{"compound": "amorphous InGaZnO4", "system": "O atom (bonded to 1 In and 2 Ga at 1.85 to 2.20 Å), quenched sample no. 1, free of defects", "method": "LAK on r2SCAN geometries", "remark": "such values missed their lab check; a learned potential made the glass", "¹⁷O C_Q [MHz]": 4.37}